Cu₄Al₃GaTe₈ (C2, no. 5) by DFT-r2SCAN → average nearest-neighbor distance around Ga (CN = 4) 2.649 angstrom, average nearest-neighbor distance around Al (CN = 4) 2.639 angstrom
AlGaPSb (Pm) by DFT-r2SCAN → average nearest-neighbor distance around Ga (CN = 4) 2.518 angstrom, average nearest-neighbor distance around Al (CN = 4) 2.522 angstrom
GdGa₃O₆ (C2/m, no. 12) by DFT-PBEsol → average nearest-neighbor distance around Ga (CN = 4) 1.940 angstrom, average nearest-neighbor distance around Gd (CN = 4) 2.261 angstrom
Ag₄Al₃GaSe₈ (P1, no. 1) by DFT-HSE06 → average nearest-neighbor distance around Ga (CN = 4) 2.423 angstrom